Computed values

Q: What does PBEsol + dilute-defect thermodynamics give for pentatungsten trisilicide [I4/mcm, no. 140] (0.2 at.% excess W) (remark: the same calculation in r2SCAN missed its lab check on diffusion in compounds)?
A: The in-plane (⟂ c) effective diffusion activation energy at 300 °C, W vacancy mechanism, including formation and migration terms is 5.33 eV and the in-plane (basal) effective diffusion activation energy for interstitial Si at 300 °C, sum of formation and migration energies is 6.94 eV.